First-principles data

Task: estimate the DFT-r2SCAN result for a Ga atom (neighbours O at 1.84, 1.86, 1.91 and 1.94 Å; nearest metal Ga at 2.81 Å; 3.99 Å from the defect) at an O vacancy (charge +1; the missing O was bonded to 1 Ga and 2 Zn; nearest metals Ga at 1.8 Å, Zn at 2.6 Å, Zn at 2.8 Å, In at 3.0 Å and Ga at 3.7 Å) in amorphous InGaZnO4 of low density (4.75 g/cm³) (remark: not checked against measurements; a learned potential made the glass; this method's Ga and In couplings were 30 to 70% too small in two measured radicals; the isotropic part lacks core polarization; this form is never the stable one in HSE06).
Answer: ⁶⁹Ga isotropic HFC constant 33.4 MHz, principal ⁶⁹Ga hyperfine coupling constant of smallest magnitude 32.1 MHz, ⁶⁹Ga HFC tensor principal value of intermediate magnitude 33.2 MHz and principal value of A(⁶⁹Ga) with the largest magnitude 35.0 MHz

Task: estimate the DFT-r2SCAN result for a Ga atom (neighbours O at 1.84, 1.84, 1.85 and 1.85 Å; nearest metal Ga at 3.00 Å; 4.59 Å from the defect) at an O vacancy (charge +1; the missing O was bonded to 3 Ga; nearest metals Ga at 1.7 Å, Ga at 1.8 Å, Ga at 2.1 Å, Ga at 3.1 Å and Ga at 3.1 Å) in a-Ga2O3 (remark: not checked against measurements; a learned potential made the glass; this method's Ga and In couplings were 30 to 70% too small in two measured radicals; the isotropic part lacks core polarization; this form is never the stable one in HSE06).
Answer: ⁶⁹Ga isotropic HFC constant 134 MHz, principal ⁶⁹Ga hyperfine coupling constant of smallest magnitude 131 MHz, ⁶⁹Ga HFC tensor principal value of intermediate magnitude 132 MHz and principal value of A(⁶⁹Ga) with the largest magnitude 140 MHz